Simulation summary

We ran r2SCAN+rVV10 on Y6SbP2Te3 (C2/m, No. 12) and found that its R at λ = 450 nm is 31 %, its R at λ = 550 nm is 28 %, its R at λ = 633 nm is 28 % and its R at λ = 650 nm is 28 %.